{"formula": "Co2ZnGe(110)", "sg": "P4/mmm", "case": "t_film = 8.0 Å", "xc": "optB86b-vdW", "electronic DOS in a window of about ±0.2 eV centered on the Fermi energy [states/eV per atom]": 0.843}
{"formula": "NbCr2Se5S", "sg": "Cm", "xc": "r²SCAN+rVV10", "enthalpy of formation [eV per atom]": -0.82}
{"formula": "HfSnS3Se", "sg": "P3m1", "case": "substitutional Sb on the S site (SbS) (site 4 of 6), substituted fraction x = 1/18", "xc": "HSE06+D3(BJ)", "remark": "doubtful: a missing or small moment may come from starting with too little spin, or none", "calculated largest Eg near the Fermi energy [eV]": 0.743, "calculated E_LUMO − E_HOMO [eV]": 0.000, "net spin magnetic moment per cell [μB]": 0.000, "highest spin magnetic moment among all atomic sites [μB]": 0.000}
{"formula": "MgPd2Ga", "sg": "Fm-3m", "case": "neutral Ga antisite on the Mg site (GaMg), 32-atom simulation cell", "xc": "BEEF-vdW", "electronic DOS in a window of about ±0.4 eV centered on the Fermi energy [states/eV per atom]": 0.390}
{"formula": "Sc2Pd3PtZn3", "sg": "Cm", "xc": "GGA-PBEsol", "enthalpy of formation [eV per atom]": -0.76}
{"formula": "CoAlSi", "sg": "F-43m", "xc": "HSE12", "electronic DOS in a window of about ±0.4 eV centered on the Fermi energy [states/eV per atom]": 0.445}
{"formula": "Zr4IrGa(100)", "sg": "I422", "case": "t_film = 16.5 Å", "xc": "WC", "vacuum work function [eV]": 3.36}
{"formula": "ZnMoO4", "sg": "C2/m", "case": "substitutional F on the O site (FO) (site 3 of 5), substituted fraction x = 1/16", "xc": "GGA-PBEsol", "ΔE_sub [eV]": 0.53}
{"formula": "Hg2Zn2SeTe3", "sg": "P-4m2", "case": "V substituting for Zn, 1 in 8", "xc": "DFT-LDA", "remark": "doubtful: it includes the strain energy of another functional's geometry", "ΔE_sub [eV]": 1.43}
{"formula": "TlCdBr3(001)", "sg": "Pnma", "case": "t_film = 22.8 Å", "xc": "HISS", "remark": "doubtful: it includes the strain energy of another functional's geometry", "surface energy [J m⁻²]": 0.08}
{"formula": "Hf2Zn2Ga", "sg": "P4/mbm", "case": "Hg substituting for Ga, 1 in 6", "xc": "r2SCAN meta-GGA", "ΔE_sub [eV]": 0.57}
{"formula": "Ag2HgBr4(101)", "sg": "I-42m", "case": "t_film = 10.7 Å", "xc": "GGA-PBEsol", "calculated minimum vertical band gap [eV]": 1.504}
{"formula": "Cd6S4SeTe", "sg": "P1", "case": "substitutional Al on the Cd site (AlCd) (next to 2 S, 1 Se and 1 Te), substituted fraction x = 1/12", "xc": "GGA-PBEsol", "ΔE_sub [eV]": 0.17}
{"formula": "ZrS2", "sg": "R-3m", "case": "2D form, layer count 2", "xc": "DFT-LDA", "harmonic mean of the directional hole effective masses [m0]": 0.239}
{"formula": "CaTiN2(100)", "sg": "Pmmn", "case": "t_film = 9.0 Å", "xc": "optB88-vdW", "ionization energy [eV]": 3.95}
{"formula": "WPt3Cu2(110)", "sg": "P4/mmm", "case": "t_film = 5.9 Å", "xc": "GGA-PBEsol", "electronic DOS in a window of about ±0.2 eV centered on the Fermi energy [states/eV per atom]": 0.754}